Simulation summary

Formula & Case & Method & Remark & Result \\
\hline
amorphous multicomponent oxide with In, Ga and Zn cations in a mole ratio of 2:1:3 & Zn atom (neighbours O at 1.85, 1.95 and 2.01 Å; nearest metal Zn at 3.03 Å; 3.72 Å from the defect) at an O vacancy holding one H (charge 0; as H on metal; the missing O was bonded to 3 In and 1 Zn; nearest metals In at 2.0 Å, In at 2.1 Å, Zn at 2.4 Å, Zn at 3.2 Å and Zn at 3.2 Å) & HSE06 on r2SCAN geometries & a learned potential made the glass; it may ionize in a larger cell; this form is never the stable one in HSE06 & net s spin on the atom (in its PAW sphere) 0.032 electrons; net p spin on the atom (in its PAW sphere) 0.034 electrons; net d spin on the atom (in its PAW sphere) 0.011 electrons \\
amorphous InGaZnO4 & Zn atom (neighbours O at 1.92, 1.95 and 2.02 Å; nearest metal In at 2.84 Å; 1.87 Å from the defect) at an O vacancy (charge +1; the missing O was bonded to 3 In and 1 Zn; nearest metals In at 1.8 Å, Zn at 1.9 Å, In at 2.5 Å, In at 2.6 Å and Ga at 3.5 Å) & r2SCAN meta-GGA & a learned potential made the glass; this form is never the stable one in HSE06 & net s spin on the atom (in its PAW sphere) 0.025 electrons; net p spin on the atom (in its PAW sphere) 0.036 electrons; net d spin on the atom (in its PAW sphere) 0.025 electrons \\
amorphous Ga2O3 & Ga atom (neighbours O at 1.80, 1.82, 1.83 and 1.85 Å; nearest metal Ga at 3.01 Å; 4.52 Å from the defect) at interstitial H (charge 0; as unbonded H; nearest metals Ga at 2.4 Å, Ga at 2.7 Å, Ga at 2.8 Å, Ga at 2.9 Å and Ga at 3.0 Å) & LAK on r2SCAN geometries & a learned potential made the glass; this form is never the stable one in HSE06 & net s spin on the atom (in its PAW sphere) 0.001 electrons; net p spin on the atom (in its PAW sphere) 0.002 electrons; net d spin on the atom (in its PAW sphere) 0.000 electrons \\
amorphous GaZnO_x (Ga/Zn = 5/1) & H atom (neighbours Ga at 1.59 Å (which has 3 O), Ga at 1.86 Å (3 O); nearest O at 2.35 and 2.47 Å) at an O vacancy holding one H (charge 0; as H on metal; the missing O was bonded to 3 Ga; nearest metals Ga at 1.8 Å, Ga at 1.9 Å, Ga at 2.3 Å, Ga at 2.9 Å and Ga at 3.3 Å) & LAK on r2SCAN geometries & a learned potential made the glass; this form is never the stable one in HSE06 & net s spin on the atom (in its PAW sphere) 0.000 electrons \\
amorphous In-Ga oxide (In:Ga = 1:1) & O atom (neighbours Ga at 1.94 Å (which has 3 O), Ga at 2.08 Å (5 O), In at 2.24 Å (6 O), In at 2.26 Å (6 O); 2.79 Å from the defect) at an O vacancy holding two H (charge +1; as H2; the missing O was bonded to 1 In and 2 Ga; nearest metals Ga at 1.8 Å, In at 2.1 Å, Ga at 3.0 Å, Ga at 3.0 Å and Ga at 3.2 Å) & HSE06 on r2SCAN geometries & a learned potential made the glass; it may ionize in a larger cell; this form is never the stable one in HSE06 & net s spin on the atom (in its PAW sphere) 0.005 electrons; net p spin on the atom (in its PAW sphere) 0.033 electrons \\
amorphous multicomponent oxide with In, Ga and Zn cations in a mole ratio of 5:1:3 & In atom (neighbours O at 2.14, 2.14, 2.15 and 2.16 Å; nearest metal In at 3.15 Å; 1.99 Å from the defect) with the most spin in its sphere at an O vacancy (charge +1; the missing O was bonded to 4 In; nearest metals In at 2.0 Å, In at 2.3 Å, In at 2.4 Å, In at 2.6 Å and In at 3.7 Å) & LAK on r2SCAN geometries & a learned potential made the glass; it may ionize in a larger cell; this form is never the stable one in HSE06 & net s spin on the atom (in its PAW sphere) 0.120 electrons; net p spin on the atom (in its PAW sphere) 0.100 electrons; net d spin on the atom (in its PAW sphere) -0.001 electrons \\
amorphous multicomponent oxide with In, Ga and Zn cations in a mole ratio of 1:1:2 & Ga atom (neighbours O at 1.83, 1.83, 1.85 and 1.89 Å; nearest metal Ga at 2.87 Å; 2.71 Å from the defect) at interstitial H (charge 0; as H on metal; nearest metals Zn at 1.8 Å, Ga at 2.7 Å, Zn at 2.9 Å, In at 2.9 Å and In at 3.2 Å) & LAK on r2SCAN geometries & a learned potential made the glass; the structure isn't a minimum in HSE06; this form is never the stable one in HSE06 & net s spin on the atom (in its PAW sphere) -0.002 electrons; net p spin on the atom (in its PAW sphere) -0.003 electrons; net d spin on the atom (in its PAW sphere) 0.000 electrons \\
amorphous In-Ga-Zn oxide (In:Ga:Zn = 3:2:1) & In atom (neighbours O at 2.13, 2.17, 2.25, 2.32 and 2.34 Å; nearest metal Ga at 3.08 Å; 2.16 Å from the defect) with the most spin in its sphere at an O vacancy (charge +1; the missing O was bonded to 1 In, 1 Ga and 1 Zn; nearest metals In at 2.2 Å, Ga at 2.5 Å, Zn at 2.6 Å, Zn at 2.7 Å and In at 3.4 Å) & LAK on r2SCAN geometries & a learned potential made the glass; it may ionize in a larger cell; this form is never the stable one in HSE06 & net s spin on the atom (in its PAW sphere) 0.126 electrons; net p spin on the atom (in its PAW sphere) 0.043 electrons; net d spin on the atom (in its PAW sphere) -0.001 electrons \\
amorphous InGaO_x (In/Ga = 1/5) & O atom (neighbours Ga at 1.85 Å (which has 4 O), Ga at 1.90 Å (3 O), Ga at 1.96 Å (5 O); 3.2 Å from the defect) at an O vacancy holding one H (charge 0; as H on metal; the missing O was bonded to 1 In and 3 Ga; nearest metals Ga at 1.9 Å, Ga at 2.1 Å, In at 2.3 Å, Ga at 2.3 Å and In at 3.5 Å) & LAK on r2SCAN geometries & a learned potential made the glass; it may ionize in a larger cell; this form is never the stable one in HSE06 & net s spin on the atom (in its PAW sphere) 0.011 electrons; net p spin on the atom (in its PAW sphere) 0.047 electrons \\
amorphous multicomponent oxide with In, Ga and Zn cations in a mole ratio of 3:1:2 & In atom (neighbours O at 2.13, 2.17, 2.20, 2.20, 2.26 and 2.27 Å; nearest metal Zn at 3.18 Å; 4.9 Å from the defect) at an O vacancy holding one H (charge 0; as H on metal; the missing O was bonded to 3 In; nearest metals In at 2.0 Å, In at 2.2 Å, In at 2.4 Å, Zn at 3.4 Å and Zn at 3.5 Å) & LAK on r2SCAN geometries & a learned potential made the glass; it may ionize in a larger cell; this form is never the stable one in HSE06 & net s spin on the atom (in its PAW sphere) 0.002 electrons; net p spin on the atom (in its PAW sphere) 0.000 electrons; net d spin on the atom (in its PAW sphere) 0.000 electrons \\
amorphous GaZnO_x (Ga/Zn = 1/1) & O atom (neighbours Ga at 1.93 Å (which has 3 O), Zn at 1.96 Å (3 O), Zn at 2.01 Å (4 O), Zn at 2.18 Å (6 O); 2.59 Å from the defect) at an O vacancy holding one H (charge 0; as H on metal; the missing O was bonded to 2 Ga and 2 Zn; nearest metals Ga at 1.8 Å, Ga at 1.8 Å, Zn at 2.3 Å, Zn at 2.3 Å and Zn at 3.5 Å) & LAK on r2SCAN geometries & a learned potential made the glass; this form is never the stable one in HSE06 & net s spin on the atom (in its PAW sphere) 0.008 electrons; net p spin on the atom (in its PAW sphere) 0.062 electrons \\
amorphous multicomponent oxide with In, Ga and Zn cations in a mole ratio of 4:2:3 & In atom (neighbours O at 2.02, 2.06, 2.14, 2.15 and 2.25 Å; nearest metal In at 3.26 Å; 4.81 Å from the defect) at an O vacancy holding one H (charge 0; as H on metal; the missing O was bonded to 1 In, 1 Ga and 2 Zn; nearest metals In at 1.7 Å, In at 2.2 Å, In at 2.3 Å, Zn at 2.9 Å and Ga at 3.4 Å) & LAK on r2SCAN geometries & a learned potential made the glass; this form is never the stable one in HSE06 & net s spin on the atom (in its PAW sphere) 0.003 electrons; net p spin on the atom (in its PAW sphere) 0.002 electrons; net d spin on the atom (in its PAW sphere) 0.001 electrons \\
amorphous GaZnO_x (Ga/Zn = 2/1) & Zn atom (neighbours O at 1.93, 1.96, 1.96 and 2.00 Å; H at 1.71 Å; nearest metal Ga at 2.88 Å; 1.71 Å from the defect) at interstitial H (charge 0; as H on metal; nearest metals Zn at 1.7 Å, Ga at 1.9 Å, Ga at 2.6 Å, Zn at 2.8 Å and Ga at 3.4 Å) & HSE06 on r2SCAN geometries & a learned potential made the glass; the structure isn't a minimum in HSE06; this form is never the stable one in HSE06 & net s spin on the atom (in its PAW sphere) -0.009 electrons; net p spin on the atom (in its PAW sphere) 0.003 electrons; net d spin on the atom (in its PAW sphere) 0.079 electrons \\
amorphous InGaO_x (In/Ga = 2/1) & Ga atom (neighbours O at 1.83, 1.85 and 1.88 Å; H at 1.60 Å; nearest metal Ga at 3.10 Å; 1.6 Å from the defect) at an O vacancy holding one H (charge 0; as H on metal; the missing O was bonded to 2 In and 2 Ga; nearest metals Ga at 1.9 Å, Ga at 2.1 Å, In at 2.2 Å, In at 2.6 Å and Ga at 3.4 Å) & r2SCAN meta-GGA & a learned potential made the glass; it may ionize in a larger cell; this form is never the stable one in HSE06 & net s spin on the atom (in its PAW sphere) 0.018 electrons; net p spin on the atom (in its PAW sphere) 0.024 electrons; net d spin on the atom (in its PAW sphere) 0.003 electrons \\
amorphous In-Ga-Zn oxide (In:Ga:Zn = 1:3:2) & Ga atom (neighbours O at 1.83, 1.84, 1.85 and 1.87 Å; nearest metal Ga at 3.04 Å; 4.5 Å from the defect) at an O vacancy (charge +1; the missing O was bonded to 2 In and 1 Ga; nearest metals In at 1.6 Å, In at 2.3 Å, Ga at 2.8 Å, Zn at 3.3 Å and Ga at 3.4 Å) & r2SCAN meta-GGA & a learned potential made the glass; this form is never the stable one in HSE06 & net s spin on the atom (in its PAW sphere) 0.003 electrons; net p spin on the atom (in its PAW sphere) 0.003 electrons; net d spin on the atom (in its PAW sphere) 0.001 electrons \\
amorphous InGaO_x (In/Ga = 1/2) & Ga atom (neighbours O at 1.84, 1.87, 1.88 and 1.89 Å; nearest metal In at 2.95 Å; 4.27 Å from the defect) at an O vacancy (charge +1; the missing O was bonded to 1 In and 2 Ga; nearest metals Ga at 1.5 Å, Ga at 1.9 Å, In at 2.4 Å, Ga at 3.5 Å and Ga at 3.5 Å) & HSE06 on r2SCAN geometries & a learned potential made the glass; this form is never the stable one in HSE06 & net s spin on the atom (in its PAW sphere) 0.006 electrons; net p spin on the atom (in its PAW sphere) 0.007 electrons; net d spin on the atom (in its PAW sphere) 0.001 electrons \\
amorphous In-Ga-Zn oxide (In:Ga:Zn = 1:3:6) & Zn atom (neighbours O at 1.91, 1.93 and 1.98 Å; nearest metal Zn at 2.87 Å; 3.93 Å from the defect) at an O vacancy holding one H (charge 0; as H on metal; the missing O was bonded to 1 Ga and 3 Zn; nearest metals Zn at 1.8 Å, Ga at 1.9 Å, Zn at 2.2 Å, Zn at 2.7 Å and Zn at 3.5 Å) & r2SCAN meta-GGA & a learned potential made the glass; it may ionize in a larger cell; this form is never the stable one in HSE06 & net s spin on the atom (in its PAW sphere) 0.015 electrons; net p spin on the atom (in its PAW sphere) 0.015 electrons; net d spin on the atom (in its PAW sphere) 0.010 electrons \\
amorphous In-Ga-Zn oxide (In:Ga:Zn = 5:1:6) & Zn atom (neighbours O at 1.95, 1.97, 1.97 and 2.06 Å; H at 1.91 Å; nearest metal Zn at 2.89 Å; 1.91 Å from the defect) at interstitial H (charge 0; as H on metal; nearest metals Zn at 1.8 Å, Zn at 1.9 Å, In at 2.1 Å, Zn at 2.1 Å and In at 3.2 Å) & r2SCAN meta-GGA & a learned potential made the glass; the structure isn't a minimum in HSE06; this form is never the stable one in HSE06 & net s spin on the atom (in its PAW sphere) -0.005 electrons; net p spin on the atom (in its PAW sphere) -0.005 electrons; net d spin on the atom (in its PAW sphere) 0.033 electrons \\
amorphous Ga-Zn oxide (Ga:Zn = 1:5) & O atom (neighbours Ga at 1.85 Å (which has 3 O), Zn at 2.01 Å (4 O), Zn at 2.06 Å (4 O), Zn at 2.08 Å (4 O); 2.84 Å from the defect) at an O vacancy (charge +1; the missing O was bonded to 2 Ga and 1 Zn; nearest metals Ga at 1.6 Å, Ga at 1.9 Å, Zn at 2.2 Å, Zn at 3.0 Å and Zn at 3.4 Å) & LAK on r2SCAN geometries & a learned potential made the glass; the structure isn't a minimum in HSE06; this form is never the stable one in HSE06 & net s spin on the atom (in its PAW sphere) 0.003 electrons; net p spin on the atom (in its PAW sphere) 0.051 electrons \\
amorphous Ga-Zn oxide (Ga:Zn = 1:2) & Zn atom (neighbours O at 1.89, 1.92, 2.10, 2.23 and 2.31 Å; nearest metal Ga at 2.78 Å; 6.88 Å from the defect) at an O vacancy holding one H (charge 0; as H on metal; the missing O was bonded to 2 Ga and 1 Zn; nearest metals Zn at 1.6 Å, Ga at 1.8 Å, Zn at 3.0 Å, Ga at 3.0 Å and Zn at 3.4 Å) & r2SCAN meta-GGA & a learned potential made the glass; this form is never the stable one in HSE06 & net s spin on the atom (in its PAW sphere) -0.002 electrons; net p spin on the atom (in its PAW sphere) -0.001 electrons; net d spin on the atom (in its PAW sphere) 0.001 electrons \\
amorphous multicomponent oxide with In, Ga and Zn cations in a mole ratio of 1:2:1 & In atom (neighbours O at 2.11, 2.15, 2.19, 2.23, 2.25 and 2.49 Å; nearest metal Ga at 3.20 Å; 4.5 Å from the defect) at an O vacancy holding one H (charge 0; as H on metal; the missing O was bonded to 1 In, 1 Ga and 1 Zn; nearest metals Ga at 1.8 Å, In at 2.1 Å, Zn at 2.5 Å, Ga at 2.9 Å and Zn at 3.1 Å) & LAK on r2SCAN geometries & a learned potential made the glass; it may ionize in a larger cell; this form is never the stable one in HSE06 & net s spin on the atom (in its PAW sphere) 0.008 electrons; net p spin on the atom (in its PAW sphere) 0.003 electrons; net d spin on the atom (in its PAW sphere) 0.001 electrons \\
amorphous multicomponent oxide with In, Ga and Zn cations in a mole ratio of 2:3:1 & H atom (neighbours Ga at 1.63 Å (which has 4 O), Ga at 2.00 Å (5 O); nearest O at 2.41 and 2.53 Å) at an O vacancy holding one H (charge 0; as H on metal; the missing O was bonded to 2 In and 2 Ga; nearest metals In at 1.7 Å, Zn at 1.8 Å, Ga at 2.2 Å, Ga at 3.2 Å and Ga at 3.6 Å) & LAK on r2SCAN geometries & a learned potential made the glass; it may ionize in a larger cell; this form is never the stable one in HSE06 & net s spin on the atom (in its PAW sphere) 0.007 electrons \\
amorphous InZnO_x (In/Zn = 2/1) & In atom (neighbours O at 2.07, 2.15, 2.20, 2.20, 2.24 and 2.29 Å; nearest metal In at 3.00 Å; 3.66 Å from the defect) at an O vacancy (charge +1; the missing O was bonded to 2 In and 2 Zn; nearest metals In at 1.8 Å, Zn at 2.3 Å, Zn at 2.6 Å, In at 2.6 Å and Zn at 3.3 Å) & HSE06 on r2SCAN geometries & a learned potential made the glass; it may ionize in a larger cell; this form is never the stable one in HSE06 & net s spin on the atom (in its PAW sphere) 0.004 electrons; net p spin on the atom (in its PAW sphere) 0.003 electrons; net d spin on the atom (in its PAW sphere) 0.002 electrons \\
amorphous InZnO_x (In/Zn = 1/1) & O atom (neighbours Zn at 1.99 Å (which has 4 O), Zn at 2.01 Å (4 O), Zn at 2.02 Å (3 O), In at 2.16 Å (6 O); 2.89 Å from the defect) at an O vacancy (charge +1; the missing O was bonded to 1 In and 2 Zn; nearest metals Zn at 1.7 Å, Zn at 1.9 Å, In at 2.4 Å, In at 3.4 Å and Zn at 3.6 Å) & r2SCAN meta-GGA & a learned potential made the glass; it may ionize in a larger cell; this form is never the stable one in HSE06 & net s spin on the atom (in its PAW sphere) 0.003 electrons; net p spin on the atom (in its PAW sphere) 0.030 electrons \\
amorphous In-Ga-Zn oxide (In:Ga:Zn = 2:1:2) & Zn atom (neighbours O at 1.83, 1.85 and 1.97 Å; nearest metal Zn at 2.66 Å; 2.31 Å from the defect) at an O vacancy (charge +1; the missing O was bonded to 1 In and 3 Zn; nearest metals In at 2.2 Å, Zn at 2.2 Å, Zn at 2.3 Å, Zn at 2.5 Å and Zn at 3.7 Å) & HSE06 on r2SCAN geometries & a learned potential made the glass; it may ionize in a larger cell; this form is never the stable one in HSE06 & net s spin on the atom (in its PAW sphere) 0.001 electrons; net p spin on the atom (in its PAW sphere) 0.003 electrons; net d spin on the atom (in its PAW sphere) 0.005 electrons \\